Computed values

Task: estimate the DFT-HSE06 result for hexagonal YPd2Mg3 in P6/mmm (on the lattice of YNi2Mg3).
Answer: N(E) within ~0.2 eV of EF 0.438 states/eV per atom